According to ωB97M-V/C-PCM//B3LYP-D4, H3O⁺-assisted cleavage of the Ti–N bond in Ti(OH)3-NH2 (a model cluster for the oxidized titanium nitride surface) by HF in water (extra explicit H2O: 3, etchant: 1 mol/L, preassociated, pathway: metal binds incoming ligand first) (remark: this method missed its lab check; includes the metal's uptake of water; the metal may hold too few waters) has a ΔG(separated reactants → reactant complex) at 25 °C of -71.8 kJ mol⁻¹, a Gibbs activation energy ΔG‡ of TS1 measured from the separate reactants (2 H transfers with formation of the Ti-F bond, 25 °C) of -53.5 kJ mol⁻¹, a relative Gibbs energy ΔG of the intermediate (bond uncleaved, incoming non-water group bound to the metal, 25 °C, separated reactants as zero) of -114.0 kJ mol⁻¹, a free-energy change from the separated reactants to the second transition state (Ti–N bond scission accompanied by hydrogen transfer) at 25 °C of -68.8 kJ mol⁻¹ and a product-complex free energy at 25 °C, referenced to the free reactants of -99.7 kJ mol⁻¹.